insizwaite (platinum dibismuthide), (001) face, film 6.7 angstroms in thickness | DFT-PBE | work function 4.3 eV
ordered Sn0.5Ge0.5O2 [P2/c], Cl_O defect (next to 1 Ge and 2 Sn), 1 of 16 replaced | MACE-MPA-0+D3(BJ) (machine-learned potential) | substitution energy 3.4 eV
alpha-yttrium dicarbide | PET-OMat-S (machine-learned potential) | formation energy -0.3 eV per atom; vs lab value: formation enthalpy = -26 kcal/mol, or -0.376 eV/atom (298.15 K)
Mg2ZnCd3O6 [Cm] | DFT-PBE | volume 14 Å³ per atom
silicon-II(001) slab, film 12.4 angstroms in thickness | PET-OMAD-S (machine-learned potential) | surface energy 1.1 J/m²; vs lab value: Si (Fd-3m): surface energy = 1.24 J/m²
lanthanum oxyselenide (La2O2Se) [P-3m1], (11-20) face, film 4.0 angstroms in thickness | HSE06@PBE | computed smallest direct gap 3.724 eV
TaNb5N6 [Pmm2], F_N defect (site 4 of 4), 1 of 12 replaced | DFT (LDA) (remark: doubtful: it includes the strain energy of another functional's geometry) | substitution energy 2.3 eV
ordered GeS0.5Se0.5 [P21/m] | GLLB-SC | electron effective mass 0.28 electron masses
TiSeTe [P-3m1], V_Ti[0] defect, +1% biaxial strain in the (0001) plane of the ordered structure, 24-atom supercell, referenced to the pure elements | PET-OMAD-S (machine-learned potential) (remark: doubtful: it includes the strain energy of another functional's geometry) | formation energy 3.5 eV
Ti2BC(010) slab [P21/m], film 9.1 angstroms in thickness | DFT-PBEsol | mean distance to the nearest neighbour 1.979 Å | distance between the film's outermost nuclei 7.646 Å | shortest distance between two atoms 1.721 Å
Ti2Ga, (10-10) film, about 8 Å thick, with Ag for the outermost Ga | DFT-PBEsol | work function 3.7 eV
NbSi3C4 [P3m1] | DFT (r2SCAN) | density of states within about 0.4 eV of the Fermi level 0.234 states/eV per atom